Calculated properties

InGaZnO$_{4}$ (amorphous), reaction Ga-O + H2O → Ga-OH + H-O of one molecule with one Ga-O bond, at the bond with the lowest transition state found | r²SCAN+rVV10 (remark: barely checked against measurements; a learned potential made the glass; probably about 0.2 eV too low, to judge by coupled cluster on molecules; the search is unsure in glasses with a metal; the molecule may have easier ways to react; a higher saddle may lie on the way; includes the molecule's move from another atom, where it may react more easily) | activation energy relative to the molecule's lowest-energy state next to the bond: 0.87 eV
diffusion of the pair of substitutional Zn and a vacancy on Si sites along the coincidence interface of tetragonal MoSi2(110) with Ti-terminated TiN(111), matched at 4:9 surface cells, rotated by 0.1°, TiN strained by 0.9% and 0.6% | DFT-r2SCAN (remark: this method missed its lab check; an idealized interface) | migration barrier E$_{m}$, [$\bar{1}$11] direction: 2.00 eV | in-plane diffusion barrier ⊥ [$\bar{1}$11]: 2.00 eV | excess migration barrier over bulk for the easiest direction: 1.36 eV
bilayer of α-In2Se3-type In2Te3 (fourfold side down) sliding from AbBcA BaAcB to AbBcA CbBaC stacking, sites lettered from the bottom, anions in capitals | optB86b-vdW (remark: not checked against measurements; a layer's own planes slip at some shifts, so it may keep its form only by symmetry) | lattice parameter fixed to that of the isolated monolayer: 4.336 Å
amorphous In-Ga-Zn oxide (In:Ga:Zn = 2:1:3), O atom (bonded to 1 In and 3 Zn; 3.55 Å from the defect) at an O vacancy (charge +2; the missing O was bonded to 1 In, 1 Ga and 2 Zn; nearest metals Zn at 2.1 Å, Zn at 2.3 Å, In at 2.4 Å, Ga at 2.4 Å and Zn at 3.3 Å) | DFT-r2SCAN (remark: such values missed their lab check; a learned potential made the glass) | C_Q(¹⁷O): -3.20 MHz | asymmetry parameter of the nuclear quadrupole interaction: 0.31
magnesium zinc selenide (MgZnSe$_{2}$) in #115, point defect Sn$_\text{Mg}$, an ordered alloy, in the growth that favours it most, with chemical potentials relative to the elements of 0 eV for Sn and -1.99 eV for Mg | r²SCAN+rVV10 with HSE06 band edges (remark: not checked against measurements) | E$_{f}$(q = +2, E$_{F}$ = E$_{VBM}$): -1.79 eV | E$_{f}$(q = +1, E$_{F}$ = E$_{VBM}$): -0.42 eV | E$_{f}$(q = 0, E$_{F}$ = E$_{VBM}$): 1.36 eV | formation energy for E$_{F}$ in the middle of the band gap: 1.05 eV
monolayer WS$_{2}$ with an adsorbed Re_5 cluster, unreacted with the surface | DFT-PBEsol (remark: the same calculation in r2SCAN+rVV10 missed its lab check) | energy of the heaped or upright form relative to the flat-lying form: -2.67 eV
monoclinic-phase HfO$_{2}$(001) capacitor with TaN(001) electrodes, O atom (bonded to 2 Hf at 1.89 to 2.12 Å and 1 Ta at 2.22 Å; 3.1 Å from the defect's centre; 2.0 Å into the monoclinic HfO2(001) from the electrode's outer plane) at Cl on O's site (2.2 Å into the monoclinic HfO2(001) from the electrode's outer plane) in a stack | PBEsol ΔSCF on r²SCAN geometries (remark: atoms' shifts narrowly missed their lab check; one small model of the interface; the stack has a lower, rebuilt form; the shift's zero is unsure by a few tenths of an eV) | O 1s core-level shift relative to the mean binding energy 3 to 5.5 Å from the metal in defect-free monoclinic HfO$_{2}$(001): 0.06 eV | O 1s ΔBE, initial-state part (ref. mean line 3–5.5 Å from the metal in defect-free m-HfO$_{2}$(001)): 0.14 eV | final-state contribution to the O 1s core-level shift relative to the average line 3 to 5.5 Å from the metal in defect-free monoclinic HfO$_{2}$(001): -0.08 eV
bare W(110), surface W atom (bonded to 10 W, and to N and Zr of the adsorbate; 0.1 Å above the adsorbate-free surface's top heavy atom) beside intact adsorbed ZrCp(NMe2)3, coverage 0.88 per nm² | PBEsol ΔSCF on r²SCAN+rVV10 geometries (remark: its lab check passed, but had no case like this; partly dissociated, with a bond stretched by over 18%) | E$_{B}$(W 4f7/2) (E$_{F}$ = 0, calibrated to one experimental line): 31.18 eV | W 4f7/2 binding energy shift relative to the substrate peak: -0.22 eV
SiH$_{3}$CH$_{3}$ adsorbed on the silicon-terminated (112) face of tetragonal MoSi$_{2}$ already covered with 19.4 molybdenum atoms per square nanometer, 1.24 nm² cell | optB88-vdW//rev-vdW-DF2 (remark: the same calculation in rev-vdW-DF2 missed its lab check on clean surfaces; an adsorbed state may be short-lived; it may split as it lands; it binds differently on the clean surface) | change in adsorbate binding energy from the clean surface (positive = weakened, negative = strengthened): -1.70 eV
gallium aluminum phosphide (Ga$_{3}$AlP$_{4}$) in #215, point defect Ir$_\text{Al}$, an ordered alloy | r²SCAN with HSE06 band edges (remark: a lower state may be missing; such peaks were too low in GaN) | luminescence band maximum for radiative capture of an electron by the defect with charge +1: 0.93 eV
GeO$_{2}$ film on the Ge(001) substrate, O atom (bonded to 2 Ge at 1.76 Å with an angle of 136°; 3.5 Å from the defect's centre; 0.9 Å into the amorphous GeO2 from the interface) at a Ge dangling bond (backed by three Ge) (charge 0; spin moment 1 μB; 1.5 Å into the Ge from the interface) in a stack | HSE06 ΔSCF (remark: atoms' shifts narrowly missed their lab check; one small model of the interface; the mean of any spin-split line) | O 1s CLS vs. mean BE inside defect-free a-GeO$_{2}$: -1.01 eV
gaseous BH(OMe)2, name: dimethoxyborane | binary-encounter-Bethe (BEB) theory on Hartree-Fock orbitals with an ωB97M-V threshold (remark: this method missed its lab check) | peak electron-impact total ionization cross section (TICS): 10.2 Å²
a-Si$_{3}$N$_{4}$ with 4.3 NH$_{2}$/nm² and 4.3 NH/nm², etch step (*N)Si(OH)3 + H2O(g) → *NH + Si(OH)4(g) (H2O breaking the last Si-N back bond; once the site has reacted with 2 H2O), at the Si that starts bonded to O at 1.63, O at 1.64, O at 1.64 and N at 1.71 Å, whose 1.71 Å bond breaks, 1.16 nm² cell | rev-vdW-DF2//r²SCAN+rVV10 (remark: not checked against measurements; its edge-sharing tetrahedra may be unusually reactive; one patch of a glass that a learned potential made; one site of one small amorphous model; the surface is metastable, as it has a lower form) | ΔE (separated reactants → separated products): 0.57 eV | ΔE$_{rxn}$ from isolated reactants to adsorbed products (before desorption): -0.05 eV | desorption energy of the gas-phase product: 0.63 eV
amorphous oxide with a metal composition of In:Ga:Zn = 10:1:1, O atom (bonded to 3 In; 2.91 Å from the defect) at an O vacancy (charge +2; the missing O was bonded to 4 In; nearest metals In at 2.1 Å, In at 2.2 Å, In at 2.5 Å, In at 2.6 Å and Zn at 3.4 Å) | DFT-r2SCAN (remark: not checked against measurements; a learned potential made the glass; without the cell's charged background, about 0.2 eV higher per unit of positive charge; with the core hole its sign may differ) | initial-state contribution to the O 1s binding energy shift from the average over O atoms in the defect-free film: 0.07 eV | O 1s binding energy shift in the initial-state approximation, relative to the same atom without the defect: 0.21 eV
GeH$_{4}$ adsorption on fluorinated bixbyite In$_{2}$O$_{3}$(111), bridging F coverage 3.4 nm⁻², coverage 0.56 per nm², intact | r²SCAN+rVV10 (remark: not checked against measurements; at best metastable, as a reacted form is lower in r2SCAN+rVV10) | adsorption energy E$_{ads}$ (negative = exothermic): -0.51 eV
Zn/Ru(0001) (single adatom) | RPBE (remark: the same calculation in r2SCAN+rVV10 missed its lab check on metal adatoms) | ΔE$_{ads}$ from the free atom (negative = exothermic): -1.230 eV
a-In-Zn-O (cation ratio In:Zn = 5:1), In atom (bonded to 5 O at 2.06 to 2.17 Å), defect-free, quenched sample 3 | DFT-r2SCAN (remark: such values missed their lab check, which had only other elements; a learned potential made the glass) | C_Q (e²qQ/h) of ¹¹⁵In: 235 MHz | asymmetry parameter of the nuclear quadrupole interaction: 0.73
4H-SiC, Si$_\text{C}$–Si$_\text{C}$ center, 4H polytype, charge +1, spin 1/2, on the hexagonal site of C and the hexagonal site of C, about Cs symmetry, nucleus: Si with 4 C at 1.86 to 1.89 Å, 3.75 Å from the atom with the most spin, mean of 2 alike | DFT-HSE06 (remark: the isotropic part lacks core polarization) | isotropic part of the ²⁹Si hyperfine tensor: -2.84 MHz | axial spin-dipolar term b of the ²⁹Si A-tensor (A∥ = a$_{iso}$ + 2b): -0.74 MHz
N dangling bond plus added H (two Si back-bonds) near the Si$_{3}$N$_{4}$/Al$_{0.25}$Ga$_{0.75}$N polar-face interfaces, 1.8 Å into the amorphous Si3N4 from interface 2, the N face, (000-1), of Al0.25Ga0.75N against Si3N4 | DFT-r2SCAN (remark: one site in one model; a lower structure may be missing; the defect moves or rebonds away from this site; not checked against measurements) | E$_{B}$ for H relative to H_i 5.7 Å into a-Si$_{3}$N$_{4}$ (E$_{F}$ at Al$_{0.25}$Ga$_{0.75}$N CBM, E$_{B}$ > 0 bound): 0.08 eV
hydrogen-occupied oxygen vacancy (one H) in a-In-Sn-Zn-O, metal atomic ratio In:Sn:Zn = 4:1:1, mean over sites | DFT-HSE06 (remark: a learned potential made the glass; not checked against measurements; in r2SCAN it would probably ionise first at some sites) | smallest activation energy for an elementary H jump between metal cations, charge state +1: 1.49 eV | ΔE‡ of the lowest-barrier hop from H on metal to hydroxyl, defect charge +1: 0.96 eV
cubic InP in #216, Va$_\text{In}$–H$_\text{i}$ center, charge -1, spin 1/2, about Cs symmetry, nucleus: In with 4 P at 2.54 to 2.57 Å, 2.56 Å from the atom with the most spin, mean of 2 alike | r²SCAN on HSE06 geometries | net unpaired spin inside the atomic Voronoi polyhedron: 0.002 electrons
initially bare TiN(100), then modified (added O: 11.2 per nm²), recoil ejection of O from the surface, kick along the outward normal to the O atom, which has 2 O-Ti bonds to the surface and is outermost, 0.71 nm² cell at 0 K | DFT-r2SCAN (remark: not checked against measurements) | E$_{removal}$ (neutral O to infinite separation, unrelaxed): 8.61 eV
amorphous oxide with a metal composition of In:Ga:Zn = 1:4:1, O atom (bonded to 1 In and 2 Ga at 1.84 to 2.15 Å), defect-free, quenched sample 4 | DFT-r2SCAN (remark: such values missed their lab check; a learned potential made the glass) | C_Q(¹⁷O): 5.75 MHz | asymmetry parameter of the nuclear quadrupole interaction: 0.49
thermal TiBr$_{4}$–SiH$_{4}$–H$_{2}$ ABC ALD cycle for TiSi$_{2}$ on the Si/Ti-terminated (131) face of C54-TiSi$_{2}$ (a < b < c), doses: 10 Pa for 2 s then 100 Pa for 10 s then 100 Pa for 10 s, with 5 s purges | a mean-field microkinetic model on RPBE//rev-vdW-DF2 (worse than guessing on published processes) (remark: this model missed its lab check; some by-products' volatility is assumed; saturation is unsure, as dense layers rebuild the surface; etching; that may be false, as this functional puts deposition too far uphill; etching may be this functional's error) | net number of Si atoms deposited per unit area per cycle at 400 °C: -1.8 atoms/nm² | net number of Ti atoms deposited per unit area per cycle at 400 °C: -0.88 atoms/nm²